r2SCAN run on TiTaMo4 (space group Cmmm), (131) surface plane finished: surface energy = 2.85 J/m²
r2SCAN run on TaWCN (space group Pmm2), (102) surface plane finished: surface energy = 3.54 J/m²